Calculated properties

## Nb4B2SnSe (space group P-6m2), on the lattice of Nb4B2SnS
MACE-MPA-0 (machine-learned potential) results
lowest optical-branch frequency at the BZ center (negative for an imaginary mode): 75.95 1/cm

## ZrIrBi intermetallic (space group #216)
DFT-LDA results
lowest optical-branch frequency at the BZ center (negative for an imaginary mode): 152.9 1/cm

## GaAlB₂N₄ (space group #38)
r2SCAN meta-GGA results
lowest optical-branch frequency at the BZ center (negative for an imaginary mode): 198.6 1/cm

## CaYC₄ (calcium yttrium carbide) (space group #65), uniaxial strain ε = +2% along [001]
PET-MAD-S 1.6 (machine-learned potential) results
lowest optical-branch frequency at the BZ center (negative for an imaginary mode): 98.74 1/cm